According to DFT-PBE, Ru7Rh3 (P3m1) (+3% biaxial strain in the (10-10) plane) has a calculated energy band gap of 0.00 eV.